Computed values

Within transition-state theory on rev-vdW-DF2//r²SCAN+rVV10, the reaction [C3H7O]* + Hf(NMe2)4 → NMe2* + [C3H7O]Hf(NMe2)3 (Hf(NMe2)4 = tetrakis(dimethylamido)hafnium) at a full inhibitor layer of isopropanol (bound by iPrOH + OH* → C3H7O* + H2O; 5.0 per nm²) on amorphous HfO2 with 6.7×10¹⁴ OH/cm² (A = 1.19 nm², P = 10 Pa) (remark: not checked against measurements; from a constrained structure, not a true saddle; one patch of a glass that a learned potential made; the top may be a constrained point on the way into the layer; with estimated vibrations) is found to have an Arrhenius activation energy of the reaction from the adsorbed state at 250 °C of 2.69 eV, a log10 of the rate constant from the adsorbed state in s⁻¹ at 250 °C of -18.4, a log10 kr (reverse reaction, kr in s⁻¹) at 250 °C of -6.1 and a log10 of the reaction probability at 250 °C of -32.5.
Within transition-state theory on r²SCAN+rVV10, the reaction MoOCl4 → MoOCl4(Cl)* (in which the surface's Si-Cl bond parts, with what it took from the surface in brackets) on α-cristobalite SiO2(101) with 4.9 Cl per nm² (1.63 nm² cell, gas at 10 Pa) (remark: this method missed its lab check on sticking probabilities) is found to have an Arrhenius activation energy of the reaction from the adsorbed state at 250 °C of 1.39 eV, a log10 of the forward prefactor in s⁻¹ at 250 °C, with the adsorbed state as the initial state of 11.4, a log10 of the rate constant from the adsorbed state in s⁻¹ at 250 °C of -2.0, a log10 kr (reverse reaction, kr in s⁻¹) at 250 °C of 1.6 and a log₁₀ of the forward reaction rate per surface site (s⁻¹) at 250 °C, back reaction ignored of -11.1.
The reaction [C2H5S2]* + Ru(EtCp)2 → EtCp* + [C2H5S2]Ru(EtCp)* (Ru(EtCp)2 = bis(ethylcyclopentadienyl)ruthenium) at a full inhibitor layer of 1,2-ethanedithiol (bound by ethanedithiol → C2H5S2* + ½ H2; 3.4 per nm²), less one molecule per cell, on bare TiN(100) (1.78 nm² cell, gas at 10 Pa) was studied in transition-state theory on optB88-vdW//r²SCAN+rVV10 (remark: not checked against measurements; an unconfirmed saddle; other bonds change too; the reference layer relaxed to a lower form; with estimated vibrations), where its Arrhenius activation energy of the reaction from the adsorbed state at 250 °C equals 2.09 eV, its log10 of the rate constant from the adsorbed state in s⁻¹ at 250 °C equals -6.6, its log10 kr (reverse reaction, kr in s⁻¹) at 250 °C equals 4.1 and its log₁₀ of the forward reaction rate per surface site (s⁻¹) at 250 °C, back reaction ignored equals -8.4.
The reaction Mo(CO)6 → Mo(CO)5* + CO* (and then CO leaves to the gas) on half-monolayer Cl adsorbed in the fourfold hollows of Cu(100) (c(2×2) overlayer) (A = 1.01 nm², P = 10 Pa) was studied in transition-state theory on r²SCAN+rVV10 (remark: this method missed its lab check on sticking probabilities), where its Arrhenius activation energy of the reaction from the adsorbed state at 250 °C equals 1.45 eV, its log10 of the forward prefactor in s⁻¹ at 250 °C, with the adsorbed state as the initial state equals 13.3, its log10 of the rate constant from the adsorbed state in s⁻¹ at 250 °C equals -0.6, its log10 kr (reverse reaction, kr in s⁻¹) at 250 °C equals 6.3 and its log10 of the reaction probability at 250 °C equals -14.2.